Computed values

With scalar-relativistic Hartree-Fock, we obtain for a pair of neutral Sc and Co atoms in vacuum (lowest electronic state found, relative to the separated-atom limit) (remark: not checked against measurements) an E_int at R = 0.2 Å of 10576.3 eV, an E_int at R = 0.25 Å of 6497.3 eV, an E_int at R = 0.3 Å of 4160.1 eV, an E_int at R = 0.35 Å of 2792.6 eV, an E_int at R = 0.4 Å of 1963.5 eV and an E_int at R = 0.45 Å of 1434.3 eV.